intermetallic PdCuIn2 (Fm-3m) by PBEsol (remark: without LO-TO splitting) -> highest phonon wavenumber at q = 0 (without LO–TO splitting) 143 cm^-1